{"formula": "gas-phase dissociative electron attachment e⁻ + Se(NEtMe)(OH) → Se(OH)⁻ + NEtMe", "xc": "r2SCAN-D4//ωB97X-D3(BJ)", "remark": "not checked against measurements", "thermodynamic threshold energy at 0 K [eV]": 0.38}
{"formula": "gas-phase DEA reaction CH₂BrI + e⁻ → CH₂Br + I⁻", "xc": "CCSD(T)//ωB97X-D3(BJ)", "remark": "not checked against measurements", "thermodynamic threshold energy at 0 K [eV]": -0.84}
{"formula": "gas-phase dissociative electron attachment e⁻ + WO(NMe2)2 → WO(NMe2) + NMe2⁻", "xc": "ωB97M-V//ωB97X-D3(BJ)", "remark": "not checked against measurements", "thermodynamic threshold energy at 0 K [eV]": 3.74}
{"formula": "gas-phase ion-pair formation e⁻ + SiH(OEt) → Si(OEt)⁺ + H⁻ + e⁻", "xc": "CCSD(T)//ωB97X-D3(BJ)", "remark": "not checked against measurements", "thermodynamic threshold energy at 0 K [eV]": 8.55}
{"formula": "dissociative attachment process e + CF₃CF=CH₂ → H⁻ + CF₃CFCH in the gas phase", "case": "parent molecule: 2,3,3,3-tetrafluoropropene", "xc": "B2GP-PLYP-D3(BJ)//ωB97X-D3(BJ)", "remark": "not checked against measurements", "thermodynamic threshold energy at 0 K [eV]": 4.38}
{"formula": "the gas-phase dissociative ionization e⁻ + ZnEt(OSiMe3) → ZnEt⁺ + OSiMe3 + 2 e⁻", "xc": "B2GP-PLYP-D3(BJ)//ωB97X-D3(BJ)", "remark": "not checked against measurements", "thermodynamic threshold energy at 0 K [eV]": 11.57}
{"formula": "gas-phase dissociative electron attachment e⁻ + Si(NHSiMe3) → Si⁻ + NHSiMe3", "xc": "ωB97M-V//ωB97X-D3(BJ)", "remark": "not checked against measurements", "thermodynamic threshold energy at 0 K [eV]": 3.35}
{"formula": "gas-phase ion-pair formation e⁻ + SbH2Et → SbHEt⁺ + H⁻ + e⁻", "xc": "CCSD(T)//ωB97X-D3(BJ)", "remark": "not checked against measurements", "thermodynamic threshold energy at 0 K [eV]": 9.82}
{"formula": "reaction ReO₂(g) + e⁻ → ReO⁺(g) + O(g) + 2e⁻", "xc": "CCSD(T)//ωB97X-D3(BJ)", "remark": "not checked against measurements; a large triples correction; a ground state's spin is unsure", "thermodynamic threshold energy at 0 K [eV]": 15.20}
{"formula": "gas-phase ion-pair formation e⁻ + Te(OH)(OiPr) → Te(OH)⁻ + OiPr⁺ (rearranged) + e⁻", "xc": "r2SCAN-D4//ωB97X-D3(BJ)", "remark": "not checked against measurements", "thermodynamic threshold energy at 0 K [eV]": 6.25}
{"formula": "dissociative electron ionisation of isolated Co(SiH₃)(CO)₂ (products: Co(CO)₂, SiH₃⁺, 2 e⁻)", "xc": "ωB97M-V//ωB97X-D3(BJ)", "remark": "not checked against measurements; the double hybrid and the other functionals disagree; a ground state's spin is unsure", "thermodynamic threshold energy at 0 K [eV]": 9.96}
{"formula": "electron-induced ion-pair dissociation of gaseous CoCl₂(NH₃) into NH₃⁺ and CoCl₂⁻", "xc": "PBE0-D3(BJ)//ωB97X-D3(BJ)", "remark": "not checked against measurements", "thermodynamic threshold energy at 0 K [eV]": 8.71}
{"formula": "gas-phase dissociative electron attachment e⁻ + Sn(SiMe3)Cl3 → SnCl3⁻ + SiMe3", "xc": "PBE0-D3(BJ)//ωB97X-D3(BJ)", "remark": "not checked against measurements", "thermodynamic threshold energy at 0 K [eV]": -0.94}
{"formula": "gas-phase ion-pair formation e⁻ + GeH3(iPr) → GeH3⁻ + iPr⁺ + e⁻", "xc": "CCSD(T)//ωB97X-D3(BJ)", "remark": "not checked against measurements", "thermodynamic threshold energy at 0 K [eV]": 8.88}
{"formula": "gas-phase dissociative ionization e⁻ + AlHMe2 → AlHMe + CH3⁺ + 2 e⁻", "xc": "CCSD(T)//ωB97X-D3(BJ)", "remark": "not checked against measurements", "thermodynamic threshold energy at 0 K [eV]": 13.33}
{"formula": "gas-phase dissociative electron attachment e⁻ + GeH2(NMe2) → GeH(NMe2)⁻ + H", "xc": "ωB97M-V//ωB97X-D3(BJ)", "remark": "not checked against measurements", "thermodynamic threshold energy at 0 K [eV]": 1.41}
{"formula": "gas-phase dissociative ionization e⁻ + Rh(acac)(C2H4) → Rh(acac) + C2H4⁺ + 2 e⁻", "case": "acac: acetylacetonato", "xc": "ωB97M-V//ωB97X-D3(BJ)", "remark": "not checked against measurements; a ground state's spin is unsure; spin-contaminated", "thermodynamic threshold energy at 0 K [eV]": 11.97}
{"formula": "the gas-phase dissociative electron attachment e⁻ + SiH3(SiMe3) → SiH3 + SiMe3⁻", "xc": "CCSD(T)//ωB97X-D3(BJ)", "remark": "not checked against measurements", "thermodynamic threshold energy at 0 K [eV]": 2.43}
{"formula": "gas-phase dissociative electron attachment e⁻ + BMe(OH) → BMe + OH⁻", "xc": "PBE0-D3(BJ)//ωB97X-D3(BJ)", "remark": "not checked against measurements", "thermodynamic threshold energy at 0 K [eV]": 3.79}
{"formula": "ionizing collision of an electron with a free ReBr₃ molecule producing ReBr₂ + Br⁺ + 2e", "xc": "B2GP-PLYP-D3(BJ)//ωB97X-D3(BJ)", "remark": "not checked against measurements", "thermodynamic threshold energy at 0 K [eV]": 14.52}
{"formula": "gas-phase dissociative ionization e⁻ + GaH2(SMe) → GaH(SMe)⁺ + H + 2 e⁻", "xc": "ωB97M-V//ωB97X-D3(BJ)", "remark": "not checked against measurements", "thermodynamic threshold energy at 0 K [eV]": 10.19}
{"formula": "the gas-phase dissociative electron attachment e⁻ + Mo(NtBu)2(NMe2)2 → Mo(NtBu)(NMe2)2 + NtBu⁻", "xc": "PBE0-D3(BJ)//ωB97X-D3(BJ)", "remark": "not checked against measurements; a ground state's spin is unsure", "thermodynamic threshold energy at 0 K [eV]": 4.68}
{"formula": "reaction RuF₃(OH)(g) + e⁻ → RuF₂(OH)⁺(g) + F(g) + 2e⁻", "xc": "PBE0-D3(BJ)//ωB97X-D3(BJ)", "remark": "not checked against measurements; a ground state's spin is unsure", "thermodynamic threshold energy at 0 K [eV]": 13.15}
{"formula": "dissociative electron attachment to gas-phase InF₂ yielding InF⁻ + F", "xc": "PBE0-D3(BJ)//ωB97X-D3(BJ)", "remark": "not checked against measurements", "thermodynamic threshold energy at 0 K [eV]": 2.24}
{"formula": "gas-phase dissociative ionization e⁻ + SiF3(StBu) → SiF2(StBu) + F⁺ + 2 e⁻", "xc": "PBE0-D3(BJ)//ωB97X-D3(BJ)", "remark": "not checked against measurements", "thermodynamic threshold energy at 0 K [eV]": 24.02}
{"formula": "reaction CHF₂O(g) + e⁻ → COF₂⁺(g) + H(g) + 2e⁻", "case": "parent molecule: difluoromethoxy radical", "xc": "B2GP-PLYP-D3(BJ)//ωB97X-D3(BJ)", "remark": "not checked against measurements", "thermodynamic threshold energy at 0 K [eV]": 13.03}
{"formula": "the gas-phase dissociative electron attachment e⁻ + SiH2(NEtMe) → SiH2 + NEtMe⁻", "xc": "ωB97M-V//ωB97X-D3(BJ)", "remark": "not checked against measurements", "thermodynamic threshold energy at 0 K [eV]": 2.25}
{"formula": "the gas-phase dissociative electron attachment e⁻ + MoHF3 → MoF3⁻ + H", "xc": "CCSD(T)//ωB97X-D3(BJ)", "remark": "not checked against measurements; a ground state's spin is unsure", "thermodynamic threshold energy at 0 K [eV]": 1.16}
{"formula": "gas-phase dissociative ionization e⁻ + PO(OMe)2 → P(OMe)2 + O⁺ + 2 e⁻", "xc": "PBE0-D3(BJ)//ωB97X-D3(BJ)", "remark": "not checked against measurements", "thermodynamic threshold energy at 0 K [eV]": 19.16}
{"formula": "electron-impact production of H⁺ from gaseous AsH with neutral As and 2 free electrons in the final state", "xc": "B2GP-PLYP-D3(BJ)//ωB97X-D3(BJ)", "remark": "not checked against measurements", "thermodynamic threshold energy at 0 K [eV]": 16.26}
{"formula": "reaction PH₂Br(g) + e⁻ → PH₂⁺(g) + Br(g) + 2e⁻", "xc": "r2SCAN-D4//ωB97X-D3(BJ)", "remark": "not checked against measurements", "thermodynamic threshold energy at 0 K [eV]": 12.85}
{"formula": "gas-phase dissociative electron attachment e⁻ + Se(OH)(OEt) → Se(OH)⁻ + OEt", "xc": "B2GP-PLYP-D3(BJ)//ωB97X-D3(BJ)", "remark": "not checked against measurements; a structure keeps a stray imaginary mode", "thermodynamic threshold energy at 0 K [eV]": 0.73}